First-principles data

| Formula | Space group | Case | Theory | Largest on-site spin moment [μB] | Energy difference ΔE with respect to the unstrained lattice [meV/atom] | Mean in-plane stress σ_∥ (positive = tensile) [GPa] |
|---|---|---|---|---|---|---|
| tetragonal SmAsO₄ (samarium arsenate) | I4₁/a | (001) biaxial strain, ε = -0.8% | HSE12 | 4.956 | 1.358 | -2.318 |